Crystal  Symmetry  System  Functional  Calculated bandgap energy [eV]
tetragonal Zn4Pd5Zr  P4/mmm  (1 0 1) slab, 11.8 Å film  HSEsol  0.00